{"formula": "fluorinated w-ZnO(10-10), 11.9 F nm⁻²", "case": "surface Zn atom (bonded to F and 2 O, and to Cl of the adsorbate; 1.0 Å below the adsorbate-free surface's top heavy atom) beside reacted SiCl4 (split into Cl3Si (on O) and Cl (on Zn)), surface coverage 0.75 nm⁻²", "xc": "r2SCAN ΔSCF on r2SCAN+rVV10 geometries", "remark": "its lab check passed, but had no case like this; the surface is metastable, as it has a lower form; its calibration, in a metal, may not carry over; other products may be lower", "binding energy E_b of the zinc 2p3/2 level with respect to the vacuum level of the surface without adsorbates (calibrated to one measured line) [eV]": 1028.61}